{"formula": "Nb5CuSn3", "sg": "P63/mcm", "xc": "r2SCAN, at 300 K with vibrations", "equilibrium volume at 300 K (r2SCAN + phonons) [A^3/atom]": 18.49}
{"formula": "GaNbO4", "sg": "C2/m", "xc": "DFT (r2SCAN)", "electronic contribution to the dielectric constant from r2SCAN": 4.21}